* cubic silicon (Fd3̄m), brittle cleavage along a (111) sheet of P solutes occupying Si lattice sites, Γ_P = 3.9 nm⁻² (1 per 2 primitive 2D cells), cell charge q = 0, cleaved between atomic planes spaced by 2.36 Å: DFT (r2SCAN) (remark: not checked against measurements) change in the rigid work of separation per P atom (from the pure crystal's) -1.58 eV, peak traction (in rigid separation) 17.4 GPa, relative change in the peak traction (from the pure crystal's) -21.8 %